Rb2CmNb2O7 in Cmcm | r2SCAN meta-GGA | niobium 4d occupation number per atom 2.7 | mean energy of the filled niobium 4d states measured from the Fermi level -6.49 eV | oxygen 2p occupation number per atom 4.9 | mean energy of the filled oxygen 2p states measured from the Fermi level -5.82 eV
SrPtSi3 in I4mm | r2SCAN meta-GGA | lightness (L*) 74 | a* value 7 | CIE 1976 b* coordinate 2 | C*ab 7
CuCoTe4 in C2/m | r2SCAN meta-GGA | reflectivity at 450 nm 57 % | reflectivity at 550 nm 61 % | reflectivity at 633 nm 61 % | reflectivity at 650 nm 61 %
CuGaTeSe in Cc | r2SCAN+rVV10 | hole effective mass at 18° from the a* axis 0.29 m_0 | hole effective mass along the b axis 0.58 m_0 | hole mass 18° off the c-axis 0.85 m_0
Cs2SbI5 in I4mm | r2SCAN+rVV10 | ΔE(VB1–VB2) 0.21 eV
RaB2H6 in R3m | r2SCAN+rVV10 | average partial charge on radium by Bader partitioning 1.63 e | average partial charge on boron by Bader partitioning 1.16 e | average partial charge on hydrogen by Bader partitioning -0.66 e
RbLiRhF6 in P312 | r2SCAN meta-GGA | magnetisation μ0M 0.080 T
Ba2PtInO6 in R-3m | r2SCAN meta-GGA | average partial charge on barium by Bader partitioning 1.62 e | average partial charge on platinum by Bader partitioning 1.75 e | average partial charge on indium by Bader partitioning 1.96 e | average partial charge on oxygen by Bader partitioning -1.16 e